Simulation summary

crystal; symmetry; system; theory; remark; result
gaseous SiF3(NH3); -; name: amminetrifluorosilicon; ωB97M-V//ωB97X-D3(BJ); not checked against measurements; "ionisation energy (vertical) 8.09 eV; adiabatic ionization potential 5.42 eV; electron affinity (vertical) 0.70 eV; EA_ad (anion is a loosely bound fragment complex) 2.37 eV; vertical detachment energy of the anion (weakly bound fragments) 3.59 eV"
monoclinic ZrO2; P21/c; As on Zr's site, charge 0, spin 1/2, about C1 symmetry, nucleus: O with 1 As at 2.15 Å and 3 Zr at 2.18 to 2.33 Å, 2.15 Å from the atom with the most spin; PBEsol on HSE06 geometries; this charge is never the stable one; "¹⁷O A_iso -42.7 MHz; ¹⁷O anisotropic HFCC A_aniso (A∥ = A_iso + 2A_aniso) -23.8 MHz; ¹⁷O NQCC -3.50 MHz; ∫(ρ↑ − ρ↓) dV over the atom's Voronoi cell 0.159 electrons"
elementary step CCHCO* + * → CHC* + CO* on Mo(110); -; -; non-spin-polarized r2SCAN+rVV10//rev-vdW-DF2; "the same calculation in rev-vdW-DF2 missed its lab check; these minima needn't be the lowest"; "forward energy barrier measured from the nearest reactant-side minimum along the reaction path 0.746 eV; activation energy for the back reaction from the local minimum just after the saddle point 1.050 eV"
cubic Cu3N; -; -; r2SCAN+rVV10//rev-vdW-DF2; not checked against measurements; "harmonic ΔG of formation from Cu(s) + N2(g) at 200 °C and 1 bar N2 0.327 eV atom⁻¹; harmonic ΔG of formation from Cu(s) + N2(g) at 300 °C and 1 bar N2 0.345 eV atom⁻¹; harmonic ΔG of formation from Cu(s) + N2(g) at 400 °C and 1 bar N2 0.362 eV atom⁻¹"
Pt5GaP (platinum gallium phosphide); P4/mmm; geometry optimized at the r²SCAN level; r2SCAN + Boltzmann transport with a constant mean free path; "this method missed its lab check; the lattice has imaginary phonons at 295 K in one or more functionals; a component's sign depends on the scattering that is assumed; the bands' parts of the mean Hall coefficient nearly cancel, so unequal scattering could change even its sign"; "ordinary low-field Hall coefficient RH for B ∥ a at 295 K (negative for electrons) -3.48 ×10⁻¹⁰ m³/C; low-field ordinary Hall coeff. (295 K, B ∥ c, n-type negative) 23.0 ×10⁻¹⁰ m³/C; directionally averaged low-field Hall coefficient R0 at T = 295 K 5.35 ×10⁻¹⁰ m³/C"
Si-Br hydrolysis of SiH(SiH3)2-Br by H2O (halogen-etched Si cluster model, aqueous); -; alt. to lowest path found, direct mechanism with no adduct intermediate, pure H₂O, 3 additional explicit H₂O; ωB97M-V/SMD//B3LYP-D4; "this method missed its lab check; rough, as a constrained structure stands in for a saddle"; Gibbs free energy of activation ΔG‡ at 25 °C for the greatest climb from the reactants or any previously reached minimum 23.1 kJ/mol
a-InGaO (In:Ga = 1:5); -; "In atom (bonded to 5 O; 2.76 Å from the defect) at an O vacancy holding two H (charge 0; as two H on metals; the missing O was bonded to 1 In and 3 Ga; nearest metals Ga at 2.1 Å, Ga at 2.1 Å, In at 2.3 Å, Ga at 2.8 Å and In at 3.5 Å)"; DFT-r2SCAN; "such values missed their lab check, which had only other elements; a learned potential made the glass"; "¹¹⁵In quadrupole coupling C_Q (eQV_zz/h) -138 MHz; ηQ 0.52"
CdMe2 adsorbed on α-cristobalite SiO2(101) with 4.9 single silanols per nm²; -; molecular adsorption, coverage 0.61 nm⁻²; rev-vdW-DF2//r2SCAN+rVV10; the same calculation in r2SCAN+rVV10 missed its lab check; adsorption energy E_ads (negative = exothermic) -0.39 eV